DFT results

formula; space group; system; theory; remark; result
orthorhombic Zn2HgSe3(100) slab; Imm2, no. 44; 4.1 Å slab; HSE06@PBE; -; electron affinity χ 3.47 eV
monoclinic TaLuO4(001) slab; P2/c, no. 13; 10.5 Å slab; PBE; -; surface formation energy 1.27 J m-2
K2TaNbO6; P4/mmm; -; AM05; -; mean atomic volume 12.8 Å3/atom
RbBSe3; P21/c; (001) surface, 5.9 Å film; PBEsol; -; electron affinity χ 3.10 eV
orthorhombic PbO; Pmn21, no. 31; free-standing 2D crystal, 2 layers thick; LDA; -; electron affinity χ 2.99 eV
cubic KF(001) slab; Fm-3m, no. 225; 10.6 Å slab; PBE+D4; -; electron affinity χ 0.67 eV
monoclinic Ge4SSeTe2; Pm, no. 6; free-standing 2D crystal, 2 layers thick; LDA; doubtful; ionization potential (IP) 4.59 eV
orthorhombic Ti2ZrHfO8; Cmm2, no. 35; neutral hydrogen interstitial, 24-atom simulation cell; PBE+U; doubtful; "net spin magnetisation per cell 1 Bohr magnetons; largest single-site spin moment (m_max) 0.553 Bohr magnetons"
tetragonal BiCuOTe(100) slab; P4/nmm, no. 129; 8.0 Å slab; MACE-MPA-0 (machine-learned potential); -; surface formation energy 0.26 J m-2
KMnS2; C2/c; (001) surface, 7.3 Å film; PBE; -; work function Φ 4.51 eV
CuO; -; slab cut parallel to the (101) plane, ~8 Å thick, outermost O replaced by Se; PBE+D4; -; computed E_gap 0.00 eV
orthorhombic TaY3O7; Cmcm, no. 63; zirconium atom occupying an yttrium lattice site (8-fold site), 16.7% Zr-doped; PBE; -; "lattice parameter a 7.384 angstrom; unit-cell edge length b 10.52 angstrom; lattice parameter c 7.407 angstrom; average distance from the dopant site to its 8 nearest neighbors 2.323 angstrom; relative change in mean atomic volume -2.592 %"
tetragonal ZnPdTi2(110) slab; P4/mmm, no. 123; 6.8 Å slab; PBEsol; -; computed E_gap 0.00 eV
zincblende SiGe; F-43m, no. 216; -; PBEsol; -; mean atomic volume 21.2 Å3/atom
monoclinic ZrHfSe4; C2/m, no. 12; free-standing 2D crystal, 2 layers thick; r2SCAN+rVV10; -; ionization potential (IP) 5.81 eV
Cu3PS4; Pmn21; neutral S-on-Cu antisite (site 2 of 2), 32-atom cell; PBE; -; "net spin magnetisation per cell 0.998 Bohr magnetons; largest single-site spin moment (m_max) 0.227 Bohr magnetons"
Sn2GeSi; P3m1; neutral Sn vacancy (next to 1 Ge and 3 Si), under -0.75% of biaxial strain in the (0001) plane, 36-atom cell; PBE; -; "mean radial displacement of the defect's first coordination shell (positive outward) -0.782 angstrom; maximum displacement of a host atom from its unrelaxed position 2.587 angstrom"
trigonal ZnCdSeTe; P3m1, no. 156; -; PBEsol; doubtful: it includes the strain energy of another functional's geometry; formation energy per atom -0.41 eV/atom
hexagonal TiZrN2(11-20) slab; P-6m2, no. 187; 4.6 Å slab; PBE; -; mean density of states in a window of roughly ±0.2 eV centred on EF 0.688 states/eV per atom
monoclinic PbPSe3; P21/c, no. 14; sulfur atom occupying a selenium lattice site (site 1 of 3), substitution level 1/24; PBEsol; -; "lattice parameter a 6.928 angstrom; unit-cell edge length b 7.629 angstrom; lattice parameter c 11.64 angstrom; average distance from the impurity site to its closest neighbour 2.027 angstrom; relative change in mean atomic volume -0.268 %"
monoclinic SnTiS4; P2/m, no. 10; free-standing 2D crystal, 1 layer thick; PBE+D3(BJ); -; cleaving energy 0.40 J m-2
rhombohedral Ti2CO; R-3m, no. 166; -; LDA; -; bulk modulus 266 GPa
trigonal WTaCO(11-20) slab; P3m1, no. 156; 9.1 Å slab; PBE; -; surface formation energy 0.80 J m-2
monoclinic GeSiS2Se2; C2, no. 5; neutral germanium-on-silicon antisite, relative to the pure elements, supercell of 30 atoms; PBEsol; doubtful: it includes the strain energy of another functional's geometry; E_f 0.96 eV
rhombohedral TiHfC2; R-3m, no. 166; oxygen atom occupying a carbon lattice site, substitution level 1/14; LAK; -; mean density of states in a window of roughly ±0.4 eV centred on EF 0.137 states/eV per atom
HfZrO4; I-4m2; (100) surface, 4.0 Å film; PBE; doubtful: it includes the strain energy of another functional's geometry; surface formation energy 0.80 J m-2
γ-Ni(111) slab; -; 6.0 Å slab; AM05; -; magnetization M 0.66 μ_B/atom
triclinic Ga7AlC2O8; P1, no. 1; -; MACE-MPA-0 (machine-learned potential); -; formation energy per atom -1.53 eV/atom
trigonal ZrHf2CN2; P3m1, no. 156; sulfur atom occupying a carbon lattice site, substitution level 1/4; PBEsol; -; substitution energy 0.48 eV
trigonal NbS2; P-3m1, no. 164; free-standing 2D crystal, 3 layers thick; PBE+D3(BJ); -; work function Φ 5.37 eV
orthorhombic NbTiP2(100) slab; Imm2, no. 44; 9.9 Å slab; PBE; -; work function Φ 4.57 eV
MnAlGe; -; (001) film, about 12 Å thick, with Ga for the outermost Al; PBEsol; -; magnetization M 0.73 μ_B/atom